Calculated properties

We ran r2SCAN on N transport along the Σ9 (221)[1-10] symmetric tilt GB in bcc Mo (remark: this method missed its lab check) and found that its segregation energy relative to the most stable site in bulk Mo (negative = favourable) is -2.38 eV.